Computed values

loss of one O atom from adsorbed OOH to the Ru(0001) surface, leaving OH* and O* / harmonic transition-state theory on optB88-vdW//rev-vdW-DF2 (remark: the same calculation in rev-vdW-DF2 missed its lab check on barriers; a bond is so stretched that an adsorbate may be little more than its pieces; the path may not begin at the reactant's pose; no saddle was found on the path) / log10 of the forward rate constant in s⁻¹ (200 °C): 12.9 / log10 of the forward rate constant in s⁻¹ (300 °C): 13.0 / log10 of the forward rate constant in s⁻¹ (400 °C): 13.1